Task: estimate the PBEsol result for the Lu2BiO2(101) surface (#139) (film 10.9 angstroms in thickness).
Answer: surface formation energy 1.02 J/m^2

Task: estimate the SevenNet-l3i5 (machine-learned potential) result for Mg2Cd3AgCu2 (#21).
Answer: G_VRH 11.69 GPa, E_Hill 33.25 GPa, ω_max(Γ) of the simulation cell 249.2 cm⁻¹, isotropic Poisson ratio (VRH) 0.423, longitudinal wave speed cL in a polycrystal 3.484 km/s and speed of sound (shear waves, polycrystal) 1.274 km/s

Task: estimate the mBEEF result for the ordered AlP0.6As0.4(010) surface (#8) (film 5.9 angstroms in thickness) (remark: doubtful: it includes the strain energy of another functional's geometry).
Answer: surface formation energy 0.97 J/m^2

Task: estimate the LDA result for Ta substituting for Sn in Cu2ZnSnS4 (Pmn21) (1 in 4) (remark: doubtful: it includes the strain energy of another functional's geometry).
Answer: substitution energy E_sub -0.38 eV

Task: estimate the vdW-DF3-opt2 result for the Zr2TiNi(110) surface (#99) (film 4.4 angstroms in thickness).
Answer: N(E) within ~0.2 eV of EF 1.299 states/eV per atom

Task: estimate the TM result for a W-for-Zr substitution in AlB2-type zirconium boride (sublattice concentration 1/8).
Answer: N(E) within ~0.4 eV of EF 0.177 states/eV per atom

Task: estimate the PBEsol result for a (11-20) slab of nickel(III) fluoride (~10 Å thick).
Answer: lattice parameter a 5.109 angstrom, lattice parameter b 7.005 angstrom, average nearest-neighbor distance 1.811 angstrom and vertical height h between the lowest and highest atoms 9.311 angstrom

Task: estimate the vdW-DF result for a Ga-for-Ta substitution in 2H-tantalum(IV) selenide (#194) (sublattice concentration 1/8) (remark: doubtful: the cells may differ in a second way, such as a distortion that only some of them made, so their differences needn't come from the stated change).
Answer: N(E) within ~0.4 eV of EF 0.597 states/eV per atom

Q: What does HSE06 give for Al3P2Sb (#44)?
A: The lattice parameter a is 4.028 angstrom, the lattice parameter b is 12.08 angstrom, the length of lattice vector c is 5.695 angstrom, the calculated density is 3.171 g/cm^3, the average nearest-neighbor distance is 2.416 angstrom and the shortest interatomic distance d_min is 2.376 angstrom.

Task: estimate the HSE06 result for the plumbic oxide(110) surface (#12) (film 8.8 angstroms in thickness) (remark: doubtful: it includes the strain energy of another functional's geometry).
Answer: surface formation energy 1.04 J/m^2

Q: What does PET-OMat-S (machine-learned potential) give for the neutral Ga vacancy (4-fold site) in zinc gallium oxide (#74) (28-atom cell, chemical potentials of the pure elements)?
A: The defect formation energy is 7.84 eV.

Q: What does r²SCAN give for neutral antisite Ti on the Ir sublattice (8-fold site) in MgTi2FeIr2Ga2 (#115) (32-atom simulation cell)?
A: The N(E) within ~0.4 eV of EF is 0.576 states/eV per atom, the spin polarization near EF is -1.21 %, the total spin moment ms of the cell is 8.339 μ_B and the maximum local spin moment is 2.046 μ_B.